DFT results

Compound, Case, Method, Remark, q_Bader(ads) [e], Change in surface work function after adsorption [eV], Highest harmonic vibrational frequency of the adsorbate [cm^-1]
Ru(tmm)(CO)3 adsorbed on Ru(10-15) precovered with 8.9 CO per nm², "1.69 nm² cell, tmm: trimethylenemethane", rev-vdW-DF2, an adsorbed state may be short-lived, -0.55, -0.47, 3181